Q: What does LAK give for a neutral As antisite on the Sb site (AsSb) (site 2 of 4) in In<sub>3</sub>Al<sub>3</sub>As<sub>2</sub>Sb<sub>4</sub> [P3m1, #156] (48 atoms per supercell)?
A: The calculated largest gap near E<sub>F</sub> is 0.508 eV and the calculated E<sub>LUMO</sub> − E<sub>HOMO</sub> is 0.508 eV.

Q: What does DFT (r2SCAN) give for the (001) face of ordered CoGe<sub>0.5</sub>Si<sub>0.5</sub> [P2<sub>1</sub>, #4] (film thickness 9.0 Å) (remark: doubtful: it includes the strain energy of another functional's geometry)?
A: The specific surface energy is 2.01 J/m2.

Task: estimate the hybrid DFT (HSE06) result for a neutral Sc antisite on the In site (ScIn) (site 1 of 3) in ordered Sc<sub>0.5</sub>In<sub>0.5</sub>N [Pmm2, #25] (24 atoms per supercell).
Answer: calculated largest gap near E<sub>F</sub> 2.437 eV and calculated E<sub>LUMO</sub> − E<sub>HOMO</sub> 2.437 eV

Task: estimate the DFT (PBEsol) result for ordered W<sub>0.5</sub>Mo<sub>0.5</sub>Se<sub>0.5</sub>Te<sub>1.5</sub> [Pm, #6].
Answer: calculated bandgap energy 0.68 eV

Q: What does DFT (PBE) give for NiZnAl<sub>2</sub> [P2<sub>1</sub>/m, #11] (remark: without LO-TO splitting)?
A: The maximum zone-center phonon frequency (no LO-TO splitting) is 324 cm^-1.

Task: estimate the DFT (PBEsol) result for ScInAl<sub>2</sub>O<sub>6</sub> [Cm, #8].
Answer: heat of formation -2.85 eV per atom

Q: What does DFT (PBEsol) give for an Al-on-Ni substitution (AlNi) in Co<sub>2</sub>NiSi<sub>6</sub> [P-3m1, #164] (1 out of 4)?
A: The substitutional energy is 3.13 eV.

Q: What does SCAN give for a neutral Al monovacancy (VAl) in AlBN<sub>2</sub> [P-4m2, #115] (32-site supercell, all Δμ = 0 relative to the elemental phases) (remark: doubtful: it includes the strain energy of another functional's geometry)?
A: The energy of formation is 6.95 eV.

Task: estimate the DFT (PBEsol) result for the (11-20) surface of BeGeAs2 [P3m1] (7.6 Å film).
Answer: mean nearest-neighbour (NN) spacing 2.262 Å, z<sub>max</sub> − z<sub>min</sub> of the slab's atomic positions 6.057 Å and shortest interatomic distance 2.176 Å

Q: What does PBEsol+D3 give for the (001) face of Li<sub>4</sub>NF [I4<sub>1</sub>/a, #88] (film thickness 9.8 Å)?
A: The IP is 2.08 eV.

Q: What does DFT (PBE) give for an Au-on-Pt substitution (AuPt) (next to 1 Ge, 3 Si and 4 Zr) in ordered ZrPtGe<sub>0.5</sub>Si<sub>0.5</sub> [R3m, #160] (1 out of 8)?
A: The cell parameter a is 4.372 Å, the unit-cell parameter c is 21.41 Å, the average distance from the impurity site to the 8 nearest atoms is 2.717 Å and the change in average atomic volume is 0.782 %.

Q: What does DFT (PBEsol) give for the (11-20) face of ordered Cd<sub>0.5</sub>Mg<sub>0.5</sub>S<sub>0.5</sub>Te<sub>0.5</sub> [P3m1, #156] (film thickness 4.3 Å)?
A: The IP is 6.11 eV.

Q: What does DFT (PBE) give for an In-on-Pb substitution (InPb) in PbB<sub>2</sub>GeO<sub>6</sub> [R-3, #148] (1 out of 4)?
A: The cell parameter a is 4.838 Å, the unit-cell parameter c is 16.69 Å, the average distance from the impurity site to the 6 nearest atoms is 2.526 Å and the change in average atomic volume is -1.359 %.

Q: What does DFT (PBE) give for MgAl<sub>2</sub>N<sub>2</sub> [R-3m, #166]?
A: The cell volume per atom is 11.5 A^3/atom.

Task: estimate the DFT (PBE) result for neutral interstitial F (F<sub>i</sub>) in ZB InP (32-atom simulation cell, P-rich chemical potentials).
Answer: energy of formation -1.88 eV

Q: What does hybrid DFT (HSE06) give for the (11-20) face of Ga<sub>2</sub>BAs<sub>3</sub> [P3m1, #156] (film thickness 7.7 Å)?
A: The calculated minimum direct energy gap is 1.732 eV.